Computed values

| Crystal | Symmetry | System | Functional | Remark | EA [eV] |
|---|---|---|---|---|---|
| GaAl2Sb3 | Imm2 | (010) surface, 19.8 Å film | HSE06@PBE | - | 3.85 |
| Bi$_2$OS$_2$ | - | 2D sheet | HSE06+D3(BJ) | - | 3.09 |
| ordered Ge$_{0.75}$Si$_{0.25}$(100) surface | C2/m, monoclinic | 6.5 Å film, hydrogen-capped | PBEsol | - | 3.64 |
| GeTiO$_4$(100) surface | Cmmm, orthorhombic | 9.6 Å film | PBEsol | - | 6.38 |
| ordered W$_{0.5}$Mo$_{0.5}$S$_2$ | Pmma, orthorhombic | 2D sheet, 2 layers | HSE06@PBE | - | 3.80 |
| BaSnS$_2$(010) surface | P2$_1$/c, monoclinic | 6.2 Å film | PBE | - | 1.94 |
| SnPtTe4 | - | (110) film, about 11 Å thick ({100} on the underlying cubic axes), with Hf for the outermost Pt | r2SCAN | - | 4.66 |
| Bi$_2$O$_2$Se (bismuth oxyselenide) | I4/mmm, tetragonal | (101) surface, 3.7 Å film | r2SCAN | - | 3.32 |
| portlandite (CaH$_2$O$_2$) | - | 2D sheet, 3 layers | r²SCAN+D3(BJ) | - | 0.66 |
| ordered SnS$_{1.5}$Se$_{0.5}$ | Pm, monoclinic | 2D sheet, 2 layers | HSE06 | - | 5.26 |
| BiSbS$_3$ | Cm, monoclinic | 2D sheet, 2 layers | r²SCAN+rVV10 | doubtful | 5.24 |
| beta-sodium disulfide(11-20) surface | - | 6.7 Å film | HSE06 | - | 2.30 |
| InSbSeTe$_2$ | R3m, rhombohedral | 2D sheet, 1 layer | rev-vdW-DF2 | doubtful | 4.54 |
| GeCrTe$_3$ | - | Fe dopant on a Cr site in a sheet, 1 in 6 | PBE | - | 4.57 |
| Cd$_2$HgSeTe$_2$(11-20) surface | P3m1, trigonal | 4.5 Å film | PBEsol | - | 3.65 |
| MgBe3O4 | Cm | (010) surface, 5.7 Å film | HSE06@PBE | - | 1.69 |